A magnesium–tin defect pair (Mg_Hf–Sn_Hf) in monoclinic HfO2 (P21/c) (charge 0, atom: Mg with 7 O at 2.03 to 2.31 Å, part of the defect) was studied in r2SCAN ΔSCF (remark: such values missed their lab check, which had only other elements; the frozen core may make Mg's shifts 10 to 20% too large), where its Mg 2p binding energy minus that of magnesium substituting for hafnium in charge state -2 equals 0.59 eV, its Mg 2p BE shift due to initial-state effects, relative to the Mg-on-Hf defect at q = -2 equals 0.58 eV and its final-state contribution to the Mg 2p core-level shift relative to Mg on the Hf site in charge state -2 equals 0.01 eV.
A magnesium–lithium defect pair (Mg_Zn–Li_i) in wurtzite ZnO (charge +1, atom: Mg with 4 O at 1.96 to 2.00 Å, part of the defect) was studied in HSE06 ΔSCF on r2SCAN geometries (remark: such values missed their lab check, which had only other elements; the frozen core may make Mg's shifts 10 to 20% too large), where its Mg 2p binding energy minus that of magnesium substituting for zinc in charge state 0 equals 0.55 eV.
Within PBEsol ΔSCF on r2SCAN geometries, B on Mg's site in MgO (Fm-3m) (charge +1, atom: Mg with 6 O at 2.00 to 2.17 Å and 1 B at 2.44 Å, 2.4 Å from the defect) (remark: such values missed their lab check, which had only other elements; the frozen core may make Mg's shifts 10 to 20% too large) is found to have a change in magnesium 2p binding energy from its perfect-crystal value of 0.75 eV.
Within PBEsol ΔSCF on r2SCAN geometries, a magnesium–magnesium defect pair (Mg_Si–Mg_Si) in alpha-quartz SiO2 (P3221) (charge -2, atom: Mg with 5 O at 1.85 to 2.26 Å, part of the defect) (remark: such values missed their lab check, which had only other elements; the frozen core may make Mg's shifts 10 to 20% too large) is found to have a Mg 2p binding energy minus that of magnesium substituting for silicon in charge state -2 of 1.63 eV.
F on O's site next to Mg on Zn's site in InGaZnO4 (P2/m) (Ga and Zn ordered in rows, charge +1, on the O site with 1 Zn at 1.98 Å and 3 In at 2.15 to 2.17 Å, atom: Mg with 4 O at 1.94 to 2.10 Å and 1 F at 2.03 Å, part of the defect) was studied in PBEsol ΔSCF on r2SCAN geometries (remark: such values missed their lab check, which had only other elements; the frozen core may make Mg's shifts 10 to 20% too large), where its Mg 2p binding energy minus that of magnesium substituting for zinc in charge state 0 equals 0.56 eV.